Calculated properties

ordered AlAs0.8Sb0.2 (R3m) | DFT-PBEsol (remark: doubtful) | mean clamped-ion dielectric constant 10.13 | directionally averaged long-wavelength refractive index 3.184